Computed values

Formula; Symmetry; Functional; Stiffness coefficient c11 [GPa]; Stiffness coefficient c12 [GPa]; Stiffness coefficient c13 [GPa]; Stiffness coefficient c22 [GPa]; Stiffness coefficient c23 [GPa]; Stiffness coefficient c33 [GPa]
calcium silver zinc nitride (Ca2AgZnN); P21/m; r2SCAN; 71.2; 39.4; 48.5; 78.7; 35.3; 73.4